First-principles data

1. wurtzite AlN [P63mc], Mg on Al's site next to a vacancy of Al, charge 0, spin 1, about Cs symmetry, nucleus: Al with 4 N at 1.83 to 1.89 Å, 1.89 Å from the atom with the most spin, mean of 2 alike: HSE06 (remark: the ground state is unsure; may be spin-contaminated) quadrupole coupling constant C_Q(²⁷Al) 4.75 MHz, electric field gradient asymmetry parameter 0.80, Voronoi spin population of the atom 0.000 electrons, N_s↑ − N_s↓ in the atom's PAW sphere -0.003 electrons, p contribution to the site's PAW-sphere spin magnetisation -0.005 electrons, d-orbital spin population in the atom's PAW sphere 0.004 electrons
2. θ-Al2O3 [C2/m], vacancy of O next to a vacancy of O, charge -1, spin 1/2, on the O site with 3 Al at a mean 1.83 Å and the O site with 3 Al at a mean 1.79 Å, about C1 symmetry, nucleus: Al with 3 O at 1.80 to 1.91 Å, 2.97 Å from the atom with the most spin: PBEsol on HSE06 geometries quadrupole coupling constant C_Q(²⁷Al) -7.76 MHz, Voronoi spin population of the atom 0.101 electrons